compound	case	theory	lowest Y–F Wiberg bond index	maximum Y–F Wiberg bond index	Wiberg bond index (WBI) of the Y–water bond
[YF₅(H₂O)]2− in water	octahedral, singlet	ωB97M-V/SMD//B3LYP-D4 with no outer waters	0.49	0.55	0.24